First-principles data

DFT (r2SCAN) gives an In atom (bonded to 6 O; 3.90 Å from the defect) at interstitial H (charge -1; as a hydroxyl; nearest metals In at 2.6 Å, In at 2.7 Å, In at 3.0 Å, In at 3.1 Å and In at 3.2 Å) in am-In2O3 (remark: not checked against measurements; a learned potential made the glass; it may ionize in a larger cell; metals trap two of the electrons, and in HSE06 such forms are almost never as stable as charge +1; includes a lasting rearrangement of the glass; without the cell's charged background, about 0.2 eV higher per unit of positive charge; with the core hole its sign may differ) an initial-state In 1s core-level shift (CLS) from the mean In binding energy in the defect-free film of -0.32 eV and an initial-state In 1s core-level shift (CLS) from the same atom's binding energy in the pristine structure of 0.14 eV.
DFT (r2SCAN) gives an In atom (bonded to 6 O; 2.90 Å from the defect) at interstitial H (charge +1; as a hydroxyl; nearest metals Ga at 2.5 Å, Zn at 2.6 Å, In at 2.7 Å, In at 2.9 Å and In at 3.1 Å) in amorphous In-Ga-Zn oxide (In:Ga:Zn = 3:1:1) (remark: not checked against measurements; a learned potential made the glass; without the cell's charged background, about 0.2 eV higher per unit of positive charge; with the core hole its sign may differ) an initial-state In 1s core-level shift (CLS) from the mean In binding energy in the defect-free film of 0.31 eV and an initial-state In 1s core-level shift (CLS) from the same atom's binding energy in the pristine structure of 0.07 eV.
DFT (r2SCAN) predicts that an In atom (bonded to 5 O; 2.52 Å from the defect) at an O vacancy holding two H (charge +2; as one H on metal and a hydroxyl; the missing O was bonded to 2 In and 2 Zn; nearest metals Zn at 1.9 Å, In at 2.2 Å, In at 2.2 Å, Zn at 2.6 Å and Zn at 3.5 Å) in non-crystalline In–Ga–Zn oxide with [In]:[Ga]:[Zn] = 2:1:1 (remark: not checked against measurements; a learned potential made the glass; without the cell's charged background, about 0.2 eV higher per unit of positive charge; with the core hole its sign may differ) has an initial-state In 1s core-level shift (CLS) from the mean In binding energy in the defect-free film of 0.23 eV and an initial-state In 1s core-level shift (CLS) from the same atom's binding energy in the pristine structure of -0.10 eV.
DFT (r2SCAN) predicts that an In atom (bonded to 6 O; 3.49 Å from the defect) at interstitial H (charge -1; as a hydroxyl; nearest metals Ga at 2.4 Å, In at 2.5 Å, Ga at 2.6 Å, In at 2.6 Å and In at 2.7 Å) in a-In-Ga-O (cation ratio In:Ga = 2:1) (remark: not checked against measurements; a learned potential made the glass; metals trap two of the electrons, and in HSE06 such forms are almost never as stable as charge +1; without the cell's charged background, about 0.2 eV higher per unit of positive charge; with the core hole its sign may differ) has an initial-state In 1s core-level shift (CLS) from the mean In binding energy in the defect-free film of 0.17 eV and an initial-state In 1s core-level shift (CLS) from the same atom's binding energy in the pristine structure of 0.04 eV.
DFT (r2SCAN) gives an In atom (bonded to 6 O; 3.79 Å from the defect) at interstitial H (charge +1; as a hydroxyl; nearest metals In at 2.4 Å, Ga at 2.7 Å, In at 2.7 Å, In at 2.8 Å and In at 2.9 Å) in a-In-Ga-O (cation ratio In:Ga = 3:1) (remark: not checked against measurements; a learned potential made the glass; without the cell's charged background, about 0.2 eV higher per unit of positive charge; with the core hole its sign may differ) an initial-state In 1s core-level shift (CLS) from the mean In binding energy in the defect-free film of 0.14 eV and an initial-state In 1s core-level shift (CLS) from the same atom's binding energy in the pristine structure of 0.12 eV.
DFT (r2SCAN) predicts that an In atom (bonded to 5 O and 1 H; to 6 O without the defect; 1.91 Å from the defect) at an O vacancy holding one H (charge -1; as H on metal; the missing O was bonded to 1 In, 1 Ga and 1 Zn; nearest metals Zn at 2.0 Å, In at 2.1 Å, Ga at 2.2 Å, Ga at 2.6 Å and Ga at 2.9 Å) in am-InGaZnO4 (remark: not checked against measurements; a learned potential made the glass; it may ionize in a larger cell; metals trap two of the electrons, and in HSE06 such forms are almost never as stable as charge +1; without the cell's charged background, about 0.2 eV higher per unit of positive charge; with the core hole its sign may differ) has an initial-state In 1s core-level shift (CLS) from the mean In binding energy in the defect-free film of -0.13 eV and an initial-state In 1s core-level shift (CLS) from the same atom's binding energy in the pristine structure of 0.13 eV.
DFT (r2SCAN) predicts that an In atom (bonded to 5 O; 3.44 Å from the defect) at interstitial H (charge +1; as a hydroxyl; nearest metals Zn at 2.5 Å, In at 2.7 Å, Ga at 2.8 Å, Ga at 3.0 Å and In at 3.1 Å) in non-crystalline In–Ga–Zn oxide with [In]:[Ga]:[Zn] = 3:1:2 (remark: not checked against measurements; a learned potential made the glass; the structure isn't a minimum in HSE06; without the cell's charged background, about 0.2 eV higher per unit of positive charge; with the core hole its sign may differ) has an initial-state In 1s core-level shift (CLS) from the mean In binding energy in the defect-free film of -0.04 eV and an initial-state In 1s core-level shift (CLS) from the same atom's binding energy in the pristine structure of 0.04 eV.
DFT (r2SCAN) predicts that an In atom (bonded to 5 O; 3.92 Å from the defect) at an O vacancy holding two H (charge 0; as two H on metals; the missing O was bonded to 2 In and 1 Ga; nearest metals Ga at 1.9 Å, In at 2.1 Å, In at 2.2 Å, Ga at 3.6 Å and In at 3.7 Å) in a-In-Ga-O (cation ratio In:Ga = 1:1) (remark: not checked against measurements; a learned potential made the glass; with the core hole its sign may differ) has an initial-state In 1s core-level shift (CLS) from the mean In binding energy in the defect-free film of 0.09 eV and an initial-state In 1s core-level shift (CLS) from the same atom's binding energy in the pristine structure of -0.07 eV.